Simulation summary

Ni3SSe2 (P3m1) was studied in SevenNet-l3i5 (machine-learned potential), where its G_VRH equals 10.27 GPa, its Hill-averaged Young's modulus equals 29.38 GPa, its elastic tensor component C11 equals 99.09 GPa, its elastic tensor component C12 equals 85.89 GPa, its elastic tensor component C13 equals 50.27 GPa and its elastic tensor component C33 equals 80.14 GPa.
rhombohedral lead cadmium selenide PbCdSe2 (No. 166) was studied in PET-MAD-S 1.6 (machine-learned potential), where its formation energy equals -0.67 eV/atom.
ScGaN2 (P3m1) was studied in PBE, where its electron band mass equals 0.21 m_0.
wurtzite BN (-1.5% biaxial strain in the (0001) plane) was studied in PET-MAD-S 1.6 (machine-learned potential), where its strain energy equals 8.892 meV atom⁻¹ and its average in-plane stress (σxx + σyy)/2 (tensile > 0) equals -16.67 GPa.